Calculated properties

At the transition-state theory on ωB97M-V//r2SCAN+rVV10 level, the reaction O-SiPh(OMe)2* + H2O → O-SiPh(OH)(OMe)* + MeOH (co-reactant's ligand exchange; following O-H* + SiPh(OMe)3 → O-SiPh(OMe)2* + MeOH; the grafted Si is bonded to one O of the surface) on amorphous SiO₂ with 4.1 OH/nm² (1.45 nm² supercell) (remark: r2SCAN+rVV10 missed its lab check on barriers; a higher saddle may lie on the way; one patch of a glass that a learned potential made) shows a base-10 logarithm of the per-site rate (s⁻¹, per free site) of barrier crossing from the gas at 1 Torr and 100 °C of -7.7, a base-10 logarithm of the per-site rate (s⁻¹, per free site) of barrier crossing from the gas at 1 Torr and 200 °C of -6.0, a base-10 logarithm of the per-site rate (s⁻¹, per free site) of barrier crossing from the gas at 1 Torr and 300 °C of -4.8, a base-10 logarithm of the per-site rate (s⁻¹, per free site) of barrier crossing from the gas at 1 Torr and 400 °C of -3.9, a log10 of the rate constant in s⁻¹ from the adsorbed state at 100 °C of -3.6 and a log10 of the rate constant in s⁻¹ from the adsorbed state at 200 °C of -0.4. At the transition-state theory on RPBE//r2SCAN+rVV10 level, the etch step (*Si)2(*SiH)SiH + Cl2(g) → (*Si)2SiHCl + *SiHCl (Cl2 breaking the Si-Si dimer bond) on (2×1) Si(100) with H on every dimer atom, one each (1.18 nm² supercell) (remark: r2SCAN+rVV10 missed its lab check on barriers; a lower path may exist) shows a log10 of the rate per empty site in s⁻¹ for gas-phase reactant at 1 Torr crossing the barrier at 25 °C of -6.3, a log10 of the rate per empty site in s⁻¹ for gas-phase reactant at 1 Torr crossing the barrier at 250 °C of -2.3 and a log10 of the rate per empty site in s⁻¹ for gas-phase reactant at 1 Torr crossing the barrier at 600 °C of -0.1. According to transition-state theory on HSE06-D3(BJ)//r2SCAN+rVV10, the reaction Ge-H* + BCl3 → Ge-BCl2* + HCl (ligand exchange on a hydrogen-ended surface) on dimerized Ge(100)-(2×1), θ(H) = 1 ML, one H on every dimer atom (1.28 nm² supercell) (remark: not checked against measurements) has a base-10 logarithm of the per-site rate (s⁻¹, per free site) of barrier crossing from the gas at 1 Torr and 100 °C of -11.3, a base-10 logarithm of the per-site rate (s⁻¹, per free site) of barrier crossing from the gas at 1 Torr and 200 °C of -8.5, a base-10 logarithm of the per-site rate (s⁻¹, per free site) of barrier crossing from the gas at 1 Torr and 300 °C of -6.6, a base-10 logarithm of the per-site rate (s⁻¹, per free site) of barrier crossing from the gas at 1 Torr and 400 °C of -5.2, a log10 of the rate constant in s⁻¹ from the adsorbed state at 100 °C of -5.0 and a log10 of the rate constant in s⁻¹ from the adsorbed state at 200 °C of -1.1. According to transition-state theory on rev-vdW-DF2//r2SCAN+rVV10, the reaction Si2H6(g) → Si2H5* + H* (dissociative adsorption) at the two atoms of one dimer (bare Ge and bare Ge) on bare Si₀.₅Ge₀.₅(001)-2×1 surface, epitaxially strained to silicon (−2.0%) (2.36 nm² supercell) (remark: r2SCAN+rVV10 missed its lab check on barriers; one random arrangement of the alloy) has a base-10 logarithm of the per-site rate (s⁻¹, per free site) of barrier crossing from the gas at 1 Torr and 400 °C of 0.2, a base-10 logarithm of the per-site rate (s⁻¹, per free site) of barrier crossing from the gas at 1 Torr and 600 °C of 0.5, a base-10 logarithm of the per-site rate (s⁻¹, per free site) of barrier crossing from the gas at 1 Torr and 800 °C of 0.7, a base-10 logarithm of the per-site rate (s⁻¹, per free site) of barrier crossing from the gas at 1 Torr and 1000 °C of 0.8, a log10 of the rate constant in s⁻¹ from the adsorbed state at 400 °C of 7.1 and a log10 of the rate constant in s⁻¹ from the adsorbed state at 600 °C of 8.2. According to transition-state theory on HSE06-D3(BJ)//r2SCAN+rVV10, the etch step (*N)2(*NH)SiF + HF(g) → (*N)2SiF2···*NH2 (HF adding across the Si-N back bond (to *NH); biaxially strained by -2%) on NH₂/NH-terminated β-Si₃N₄(0001) (6.0 NH₂/nm², 6.0 NH/nm²) (cell area 1.44 nm²) (remark: r2SCAN+rVV10 missed its lab check on barriers; a lower path may exist) has a log10 reaction rate (s⁻¹ per free site, from gas, 1 Torr, 25 °C) of -13.2, a log10 reaction rate (s⁻¹ per free site, from gas, 1 Torr, 250 °C) of -6.5, a log10 reaction rate (s⁻¹ per free site, from gas, 1 Torr, 600 °C) of -3.0, a log10 of the rate constant in s⁻¹ for reaction from the adsorbed state at 25 °C of -10.7, a log10 of the rate constant in s⁻¹ for reaction from the adsorbed state at 250 °C of -1.1 and a log10 of the rate constant in s⁻¹ for reaction from the adsorbed state at 600 °C of 3.9. At the transition-state theory on HSE06-D3(BJ)//r2SCAN+rVV10 level, the reaction SiH2Cl2(g) + H* → SiH2Cl* + HCl(g) (exchange with a surface group; the two bonds swap partners) at a surface Si atom on H-covered (0001) face of 4H-SiC (0.98 nm² supercell) (remark: not checked against measurements) shows a base-10 logarithm of the per-site rate (s⁻¹, per free site) of barrier crossing from the gas at 1 Torr and 1100 °C of -7.2, a base-10 logarithm of the per-site rate (s⁻¹, per free site) of barrier crossing from the gas at 1 Torr and 1350 °C of -5.7 and a base-10 logarithm of the per-site rate (s⁻¹, per free site) of barrier crossing from the gas at 1 Torr and 1600 °C of -4.5. According to transition-state theory on rev-vdW-DF2//r2SCAN+rVV10, the etch step CH2F2(g) → CH2F (on 1 O and 1 Ti) + F (on 1 Ti) (CH2F2 breaking its C-F bond) on bare (101) surface of anatase TiO₂ (cell area 1.16 nm²) (remark: not checked against measurements) has a log10 reaction rate (s⁻¹ per free site, from gas, 1 Torr, 25 °C) of -12.3, a log10 reaction rate (s⁻¹ per free site, from gas, 1 Torr, 250 °C) of -6.4, a log10 reaction rate (s⁻¹ per free site, from gas, 1 Torr, 600 °C) of -3.0, a log10 of the rate constant in s⁻¹ for reaction from the adsorbed state at 25 °C of -8.7, a log10 of the rate constant in s⁻¹ for reaction from the adsorbed state at 250 °C of 0.1 and a log10 of the rate constant in s⁻¹ for reaction from the adsorbed state at 600 °C of 4.8. According to transition-state theory on rev-vdW-DF2//r2SCAN+rVV10, the etch step NF3(g) → 2 F (each on 1 W) + NF (on 1 O) (NF3 breaking its N-F bond) on unmodified (001) face of monoclinic-phase WO₃ (1.08 nm² supercell) (remark: not checked against measurements) has a log10 of the rate per empty site in s⁻¹ for gas-phase reactant at 1 Torr crossing the barrier at 25 °C of -5.0, a log10 of the rate per empty site in s⁻¹ for gas-phase reactant at 1 Torr crossing the barrier at 250 °C of -2.4, a log10 of the rate per empty site in s⁻¹ for gas-phase reactant at 1 Torr crossing the barrier at 600 °C of -0.7, a log10 of the rate constant (s⁻¹) from the adsorbed state at 25 °C of 2.1, a log10 of the rate constant (s⁻¹) from the adsorbed state at 250 °C of 6.5 and a log10 of the rate constant (s⁻¹) from the adsorbed state at 600 °C of 8.8.